At the DFT (r2SCAN) level, La-123 [P4mm, tetragonal] shows a largest spin moment within a sphere of 0.61 μB.

At the r2SCAN+U level, nickel metavanadate [P-31m, trigonal] shows a largest spin moment within a sphere of 1.69 μB.

According to r2SCAN+U+rVV10, RhFe2Cl8 [Cm, monoclinic] has a largest spin moment within a sphere of 3.84 μB.

At the DFT (r2SCAN) level, AlCo2Sc8 [C2/m, monoclinic] shows a largest spin moment within a sphere of 0.74 μB.

According to r2SCAN+U, Ga3FeLa4O12 [P-1, triclinic] has a largest spin moment within a sphere of 3.98 μB.

According to r2SCAN+U, VFeLaSrO6 [P1, triclinic] has a largest spin moment within a sphere of 3.94 μB.

At the DFT (r2SCAN) level, NiVSb [P4/nmm, tetragonal] shows a largest spin moment within a sphere of 1.43 μB.

At the r2SCAN+U level, PuIn2AuO8 [C2/m, monoclinic] shows a largest spin moment within a sphere of 1.09 μB.